Simulation summary

Within r²SCAN, FeMg$_3$Si$_2$O$_8$ (Pmc2$_1$, #26) (ε$_{biax}$ = +1% in the (001) plane) is found to have a magnetic moment per atom of 0.29 μB per atom.
SnCoAu$_2$ (Fm-3m, #225) was studied in LDA, where its magnetic moment per atom equals 0.23 μB per atom.